adsorbed layer of F atoms on Mo(111) (surface cell area 1.2 nm²) was studied in optB88-vdW//rev-vdW-DF2 (remark: the surface itself rearranges; at best metastable in rev-vdW-DF2; may be far too high, as forms that rebuild the surface were set aside), where its average formation energy per adsorbate at a coverage of 21.6 nm⁻², relative to gas-phase F2 equals -3.39 eV.
Within optB88-vdW//rev-vdW-DF2, an adlayer of nitrogen atoms on the Si/Ti-terminated (131) facet of TiSi2 in the C54 structure (unit cell with a < b < c) (surface cell area 1.11 nm²) (remark: not checked against measurements; the surface itself rearranges) is found to have an average formation energy per adsorbate at a coverage of 16.3 nm⁻², relative to gas-phase N2 of -1.26 eV.
Within RPBE//rev-vdW-DF2, CHC adsorbed on Ru(10-15) (surface cell area 1.35 nm²) (remark: at best metastable in rev-vdW-DF2) is found to have an integral formation energy per adsorbate at 10.3 nm⁻², CH4(g)/H2(g) references of 3.19 eV.
an adlayer of MoCp on Si-terminated hexagonal MoSi2(10-11) (1.78 nm² cell) was studied in optB88-vdW//rev-vdW-DF2 (remark: not checked against measurements; lies above a mixture of thinner and denser layers in rev-vdW-DF2), where its average formation energy per adsorbate with respect to solid Mo, CH4 gas and H2 gas, 2.8 adsorbates/nm² equals 4.44 eV.
CH/CoSi2(110), Co/Si-terminated surface (surface cell area 1.21 nm²) was studied in optB88-vdW//rev-vdW-DF2 (remark: not checked against measurements; the surface itself rearranges), where its integral formation energy per adsorbate at 9.9 nm⁻², CH4(g)/H2(g) references equals 1.33 eV and its integral formation energy per adsorbate at 12.4 nm⁻², CH4(g)/H2(g) references equals 1.68 eV.
Within rev-vdW-DF2, SiH-covered Ru/Si-terminated RuSi(110) in the CsCl structure (surface cell area 0.97 nm²) (remark: not checked against measurements; the surface itself rearranges) is found to have an integral formation energy per adsorbate at 6.2 nm⁻², SiH4(g)/H2(g) references of -0.69 eV, an integral formation energy per adsorbate at 10.3 nm⁻², SiH4(g)/H2(g) references of -0.53 eV, an integral formation energy per adsorbate at 12.3 nm⁻², SiH4(g)/H2(g) references of -0.38 eV, an integral formation energy per adsorbate at 14.4 nm⁻², SiH4(g)/H2(g) references of -0.29 eV and an integral formation energy per adsorbate at 16.5 nm⁻², SiH4(g)/H2(g) references of -0.12 eV.